Bi2MgSrBa (Cmc2_1, no. 36) by r²SCAN+rVV10 and r²SCAN (remark: signs depend on the cell's orientation) => d15 coefficient 2.9 pC/N, d24 coefficient 14.3 pC/N, d31 coefficient 3.2 pC/N, d32 coefficient 19.1 pC/N, d33 coefficient -33.9 pC/N
Al10Ge2O19 (Cmc2_1, no. 36) by r2SCAN (remark: signs depend on the cell's orientation) => d15 coefficient 0.4 pC/N, d24 coefficient -0.6 pC/N, d31 coefficient -1.2 pC/N, d32 coefficient 1.0 pC/N, d33 coefficient 1.2 pC/N